Stillinger-Weber (force field) run on ZnHg3S2TeSe [Imm2] finished: shear modulus (Hill average) = 21.80 GPa, Young's modulus (Hill average) = 58.55 GPa, highest zone-centre vibration of the computed cell = 398.6 cm⁻¹, Poisson's ratio (Hill average) = 0.343, longitudinal speed of sound in a polycrystal = 3.518 km/s, transverse speed of sound in a polycrystal = 1.721 km/s
r²SCAN run on GaGe3C3N [Pm] finished: shear modulus (Hill average) = 149.8 GPa, Young's modulus (Hill average) = 355.7 GPa, Poisson's ratio (Hill average) = 0.188, Vickers hardness (empirical estimate) = 22.61 GPa, longitudinal speed of sound in a polycrystal = 8.093 km/s, transverse speed of sound in a polycrystal = 5.019 km/s